{"formula": "orthorhombic perovskite sodium antimonate", "xc": "HSE06 hybrid DFT", "theoretical least direct gap [eV]": 3.03, "measured": "NaSbO3 (ilmenite, R-3): band gap = 3.6 eV"}
{"formula": "epsilon-ferric oxyhydroxide", "xc": "r2SCAN+rVV10", "theoretical least direct gap [eV]": 1.24}